Simulation summary

- CaSi(BO3)2 (#148): r2SCAN meta-GGA dNN(B–O) 1.37 Å, dNN(Si–O) 1.79 Å, dNN(Ca–O) 2.38 Å
- AgBiOS (#129): r2SCAN meta-GGA effective mass of conduction electrons within the a–b plane 0.25 m_0, electron effective mass along [001] 0.43 m_0
- intermetallic PdAu2 (#139): r2SCAN meta-GGA ρλ product along the least favorable axis 11.1 ×10⁻¹⁶ Ω m²
- Fe2BP3O12 (#176): r²SCAN+U Fe 3d electron count per atom (filled states) 5.6, mean energy of the filled iron 3d states measured from the valence band edge -5.61 eV, B 2p electron count per atom (filled states) 1.1, mean energy of the filled boron 2p states measured from the valence band edge -6.17 eV, P 3p electron count per atom (filled states) 1.1, mean energy of the filled phosphorus 3p states measured from the valence band edge -5.30 eV